First-principles data

- XeF3 (P21/c): rVV10 effective mass of electrons 1.66 m₀